1. IrPtPdSi3 (P4mm): DFT (LDA) formation energy -0.31 eV per atom
2. BeHgGeSe4 (I-4): DFT (PBEsol) formation energy -0.37 eV per atom
3. SnZn5S2Se4 (C2/m): DFT (PBEsol) formation energy -0.44 eV per atom
4. Cu3Ga3SiSe8 (P-4): DFT (r2SCAN) formation energy -0.56 eV per atom
5. Hg2SiTe4 (P1): TM (remark: doubtful: it includes the strain energy of another functional's geometry) formation energy -0.03 eV per atom
6. LaCsSe2 (R-3m): PET-OMat-S (machine-learned potential) formation energy -1.81 eV per atom
7. Pb5Si8C (R3m): r2SCAN+rVV10 (remark: doubtful: it includes the strain energy of another functional's geometry) formation energy 0.50 eV per atom
8. Nb2Hf2S7Te (Pm): HSE06+D3(BJ) formation energy -1.30 eV per atom
9. Ir4N (Pm-3m): TM formation energy 0.83 eV per atom
10. H2InCl5 (P1): r2SCAN+D3(BJ) formation energy -0.93 eV per atom
11. VRu2TiN4 (P3m1): DFT (PBEsol) formation energy -0.45 eV per atom
12. Ti6ZnSn (P4/mmm): DFT (r2SCAN) formation energy -0.21 eV per atom
13. BaRuCoO6 (P-31m): BEEF-vdW (remark: doubtful: it includes the strain energy of another functional's geometry) formation energy -1.38 eV per atom
14. CdCu8 (I4/mmm): SevenNet-l3i5 (machine-learned potential) formation energy 0.05 eV per atom
15. Ru3Pt2Ni (P3m1): hybrid DFT (HSE06) formation energy 0.12 eV per atom
16. SrSe2 (C2/c): r2SCAN-L formation energy -1.47 eV per atom